First-principles data

Crystal  Space group  Method  Shear modulus [GPa]  Young's modulus [GPa]
MgSb2S4  R-3m, rhombohedral  r²SCAN+rVV10  23  59
BeIr2Ru2Si2  Pnma, orthorhombic  r2SCAN  123  321
Li5Ni4GaTi2O12  C2  r2SCAN  93  231
Pt4Sc4Sb3Te  P-43m, cubic  r2SCAN  43  114
CaWN2  P21/m  r2SCAN  103  267
AgCuHgZnBr6  C2  r²SCAN+rVV10  6  15
La4Sb3  I4/mmm, tetragonal  PBEsol  29  74
TiAlYBaO6  Pc, monoclinic  r2SCAN  77  192